Calculated properties

| Formula | Symmetry | System | Functional | Remark | m_e* [m0] | measured |
|---|---|---|---|---|---|---|
| Mg6GeO8 | Fm-3m, no. 225 | +0.8% biaxial strain in the (001) plane | HSE06 hybrid DFT | - | 0.36 | - |
| Sc2Ag2Te3Se | Pc, no. 7 | - | r2SCAN meta-GGA | - | 1.10 | - |
| chalcopyrite GaCuS2 | I-42d, no. 122 | - | DFT-LDA | - | 0.15 | electron mass 0.13 m_e (phase-shift-difference) |
| C10H12O8 | P-1, no. 2 | at 4.5 GPa | BLYP+D3 | - | 3.97 | - |
| InAgOS | P2_1/c, no. 14 | - | DFT (PBEsol) | doubtful: the gap is so narrow that the bands may be inverted | 0.28 | - |
| HfMg2GeO6 | R3, no. 146 | - | DFT (PBEsol) | - | 0.45 | - |
| GaBN2 | P-6m2, no. 187 | - | r2SCAN+D4 | - | 0.63 | - |
| InK4BrCl4 | Cm, no. 8 | - | DFT (PBEsol) | doubtful | 0.61 | - |